Computed values

1. the reaction SiF3* → SiF2* + F* on Si-terminated C49-TiSi2(021) (axes a < c < b): RPBE//rev-vdW-DF2 (remark: not checked against measurements) ΔE<sub>r</sub> (each adsorbed species calculated separately) 0.20 eV
2. otherwise clean Si<sub>0.5</sub>Ge<sub>0.5</sub>(001)-(2×1) strained to the Si lattice constant (−2.0%), reaction Cl* + H* → HCl(g) (recombinative desorption) at neighbouring atoms of two dimers in one row (Ge-Cl and Ge-H), in-plane supercell area 2.36 nm²: r2SCAN+rVV10 (remark: not checked against measurements; one random arrangement of the alloy) energy change of reaction, final state = separated products 1.73 eV, energy change of reaction up to the adsorbed products 1.29 eV, energy cost of desorbing the gaseous product from the surface 0.43 eV
3. Al<sub>2</sub>O<sub>3</sub> (amorphous, 7.2 surface F per nm²), reaction F* + SiMe3(NMe2) → NMe2* + SiMe3F (SiMe3(NMe2) = (dimethylamino)trimethylsilane), in-plane cell area 1.11 nm²: optB88-vdW//r2SCAN+rVV10 (remark: not checked against measurements; one patch of a glass that a learned potential made; other bonds change too; the slab has a lower form) energy change of reaction from isolated reactants to adsorbed products -0.58 eV, ΔE, separated reactants → separated products 0.50 eV, reaction energy for desorption of the gaseous product 1.08 eV
4. c-[C(C(CH)(CH<sub>3</sub>))CHCHC(CH<sub>2</sub>)CHCH]* → c-[C(C(C)(CH<sub>3</sub>))CHCHC(CH<sub>2</sub>)CHCH]* + H* on Ru(0001): RPBE//rev-vdW-DF2 (remark: not checked against measurements) ΔE<sub>r</sub> (each adsorbed species calculated separately) -0.39 eV
5. bare W(110) surface, reaction TaCl5 → TaCl4* + Cl*, in-plane cell area 1.13 nm²: rev-vdW-DF2//r2SCAN+rVV10 (remark: not checked against measurements) reaction energy before product desorption, relative to the separated reactants, with the surface annealed -4.94 eV
6. AlH<sub>2</sub>(N(CH<sub>3</sub>)<sub>3</sub>)* decomposition to AlH<sub>2</sub>* and N(CH<sub>3</sub>)<sub>3</sub>* over Rh(111): rev-vdW-DF2 (remark: this method puts whole depositions too far uphill; a bond is so stretched that an adsorbate may be little more than its pieces) ΔE<sub>r</sub> (each adsorbed species calculated separately) 0.38 eV
7. amorphous SiO<sub>2</sub> film surface with an areal OH density of 4.1/nm², reaction [C4H10O2Si]H* + MoO2Cl2 → [C4H10O2Si]MoO2Cl* + HCl at a full inhibitor layer of butyltrihydroxysilane (bound by Si(nBu)(OH)3 + H* → SiC4H11O2* + H2O; 2.8 per nm²), less one molecule per cell,, in-plane cell area 1.45 nm²: optB88-vdW//r2SCAN+rVV10 (remark: not checked against measurements; one patch of a glass that a learned potential made; the slab has a lower form) energy change of reaction from isolated reactants to adsorbed products -0.85 eV
8. amorphous HfO<sub>2</sub> film surface with an areal OH density of 6.7/nm², reaction O-H* + HfCp(NMe2)3 → O-Hf(C5H5)(NMe2)2* + HNMe2 (HfCp(NMe2)3 = (cyclopentadienyl)tris(dimethylamido)hafnium) at a full inhibitor layer of iodoethane (bound by EtI → C2H5* + I*; 1.7 per nm²), in-plane cell area 1.19 nm²: r2SCAN+rVV10 (remark: not checked against measurements; one patch of a glass that a learned potential made) ΔE, separated reactants → separated products -1.00 eV
9. IrCl(CO)3* + AlCl2* → Ir(CO)3* + AlCl3* on IrAl(110) (Al/Ir termination): optB88-vdW//rev-vdW-DF2 (remark: this method puts whole depositions too far uphill) ΔE<sub>r</sub> (each adsorbed species calculated separately) -0.63 eV
10. Si(111) covered by 1 ML H (one per top Si atom), etch step (*Si)SiHF2 → *SiH + SiF2(g) (SiF2 leaving), 1.15 nm² slab cell: RPBE//r2SCAN+rVV10 (remark: r2SCAN+rVV10 missed its lab check on desorption) ΔE<sub>rxn</sub> including desorption of the products 1.17 eV, desorption energy of the gaseous reaction product -0.10 eV
11. scission of surface-bound OH into adsorbed H and O on the Si-terminated (011) plane of IrSi (Miller indices referred to axes with b < a < c): optB88-vdW//rev-vdW-DF2 (remark: not checked against measurements) ΔE<sub>r</sub> (each adsorbed species calculated separately) 1.09 eV
12. reaction Co(CO)2* → Co(CO)* + CO* on Co/Si-terminated CoSi(100) precovered with 8.5 SiCl per nm², slab cell with a surface area of 1.17 nm²: rev-vdW-DF2 (remark: this method puts whole depositions too far uphill; the layer rearranges into a higher form than its reference, and a lower one may exist; the search may have missed a lower arrangement of the layer) ΔE<sub>r</sub> (each adsorbed species calculated separately) -1.08 eV